Calculated properties

Q: What does DFT (PBEsol) give for Ru3ZnSi2 (P4/mmm) (remark: without LO-TO splitting)?
A: The highest phonon wavenumber at q = 0 (without LO–TO splitting) is 389 cm⁻¹.

Task: estimate the DFT (r2SCAN) result for AcScTeO6 (P312) (+1% uniaxial strain along [0001]) (remark: without LO-TO splitting).
Answer: highest phonon wavenumber at q = 0 (without LO–TO splitting) 696 cm⁻¹

Task: estimate the rVV10 result for BiAsTe2S (P2/m).
Answer: ΔE_f -0.2 eV/atom

Q: What does DFT (PBEsol) give for Ti4InO2S (P-6m2) (on the lattice of Ti4InN2S) (remark: doubtful)?
A: The ab-plane electron-phonon resistivity at 300 K is 87.43 μΩ·cm, the phonon-induced electrical resistivity in the c direction at 300 K is 153.4 μΩ·cm, the dimensionless electron–phonon coupling λ_el-ph is 1.279 and the electronic MFP λ_e (T = 300 K) is 1.264 nm.

Q: What does MS-B86bl give for MgAuAgIn (F-43m)?
A: The volume is 19 A^3/atom.

Q: What does hybrid DFT (HSE06) give for NaRhS2 (R-3m)?
A: The effective mass of electrons is 0.38 m₀.

Task: estimate the PBEsol+DMFT result for CoNi2Cu (P4/mmm) (on the lattice of CoPt2Cu).
Answer: max. long-lived d moment (PM state) 1.673 μB and largest instantaneous d-shell moment m_inst 1.902 μB

Task: estimate the PBEsol+DMFT result for B20-type manganese monogermanide (at 5 GPa).
Answer: max. long-lived d moment (PM state) 1.438 μB, largest instantaneous d-shell moment m_inst 2.379 μB and quasiparticle mass enhancement 1/Z 3.067

Q: What does hybrid DFT (HSE06) give for CaMn2Ge2 (Fmmm)?
A: The calculated electronic band gap is 0.0 eV.

Task: estimate the hybrid DFT (HSE06) result for Ca2RhLiN (P4/mmm).
Answer: C33 271.9 GPa, C44 30.00 GPa, ν_VRH 0.258, longitudinal sound velocity v_l (polycrystalline) 5.837 km s⁻¹, transverse elastic wave velocity in the polycrystal 3.332 km s⁻¹ and Debye temperature Θ_D from the average sound velocity 410.1 K

Q: What does hybrid DFT (HSE06) give for Be2Zn3S2Se3 (R3m)?
A: The volume is 19 A^3/atom.

Q: What does MACE-MPA-0 (machine-learned potential) give for ZrTiNSe (P-6m2)?
A: The ΔE_f is -1.4 eV/atom.

Task: estimate the N12 result for YTlSSe (P-6m2) (remark: doubtful: it includes the strain energy of another functional's geometry).
Answer: ΔE_f -1.3 eV/atom

Q: What does RPA@r²SCAN give for ZrAlZn (I4mm)?
A: The ΔE_f is -0.3 eV/atom.

Task: estimate the MACE-MPA-0 (machine-learned potential) result for Ni5As (Cmmm).
Answer: lowest zone-center optical phonon frequency (negative if imaginary) 124.4 cm⁻¹

Task: estimate the hybrid DFT (HSE06) result for MgZn3S2Te2 (C2) (+0.8% uniaxial strain along [100]) (remark: without LO-TO splitting).
Answer: highest phonon wavenumber at q = 0 (without LO–TO splitting) 344 cm⁻¹